Computed values

According to B3LYP-D4/C-PCM, TS1 (aqueous Si–O cleavage by HF2⁻, Si(OH)3-OSiH3 cluster model of SiO2) (2 further explicit waters, etchant at 1 mol/L, associative path; at this point: Si-F forms) has a r(Si–O_leaving) of 1.663 Å, an abs(ν_imag) of 136 1/cm, a length of the partially formed Si-F bond of 2.141 Å and an angle of the bond being formed to the leaving-group bond of 179 degrees.

At the B3LYP-D4/C-PCM level, the second transition state in the aqueous cleavage of the Si-O bond of Si(CH3)(OH)2-OSiH3 (a cluster model of a low-k organosilicate) by HCl (3 further explicit waters, etchant at 1 mol/L, its parts already together, associative path; at this point: Si-O breaks) shows a r(Si–O_leaving) of 2.247 Å and an abs(ν_imag) of 131 1/cm.

At the B3LYP-D4/C-PCM level, the third intermediate in the aqueous cleavage of the Si-O bond of SiF3-OSi(NH2)3 (a cluster model of silicon oxynitride) by HF with H3O⁺ (3 further explicit waters, etchant at 1 mol/L, its parts already together, associative path; at this point: adduct) shows a r(Si–O_leaving) of 1.812 Å.

At the B3LYP-D4/C-PCM level, the intermediate for Si-O bond breaking in wet etching of SiO2 by aqueous OH⁻ (cluster model Si(OH)2F-OSi(OH)3) (no further explicit waters, etchant at 1 mol/L, associative path; at this point: adduct) shows a r(Si–O_leaving) of 1.752 Å.

According to B3LYP-D4/C-PCM, the first transition state in the aqueous cleavage of the Si-O bond of Si(OH)3-OB(OH)3⁻ (a cluster model of borosilicate glass) by HF with H3O⁺ (3 further explicit waters, etchant at 1 mol/L, its parts already together, associative path; at this point: Si-F forms) has a r(Si–O_leaving) of 1.614 Å, an abs(ν_imag) of 150 1/cm, a length of the partially formed Si-F bond of 2.063 Å and an angle of the bond being formed to the leaving-group bond of 87 degrees.

At the B3LYP-D4/C-PCM level, the second transition state for Si–O bond cleavage in Si(OH)3-OSi(OH)3 (SiO2 cluster model) by HCl in aqueous solution (3 further explicit waters, etchant at 1 mol/L, its parts already together, associative path; at this point: Si-O breaks) shows a r(Si–O_leaving) of 2.134 Å and an abs(ν_imag) of 83 1/cm.

According to B3LYP-D4/C-PCM, the first transition state in the aqueous cleavage of the Si-O bond of Si(OSiH3)2(CH3)-OSiH3 (a cluster model of a low-k organosilicate) by HO2⁻ (keeping its O-O bond) (3 further explicit waters, etchant at 1 mol/L, associative path; at this point: Si-O forms) has a r(Si–O_leaving) of 1.634 Å, an abs(ν_imag) of 74 1/cm, a length of the partially formed Si-O bond of 2.607 Å and an angle of the bond being formed to the leaving-group bond of 81 degrees.

At the B3LYP-D4/C-PCM level, the second transition state in the aqueous cleavage of the Si-O bond of Si(OH)2-O in the ring Si(OH)2O(SiH2O)4 (a cluster model of SiO2) by water (helped by H3PO4) (3 further explicit waters, etchant at 1 mol/L, associative path; at this point: H transfer) shows a r(Si–O_leaving) of 1.831 Å and an abs(ν_imag) of 420 1/cm.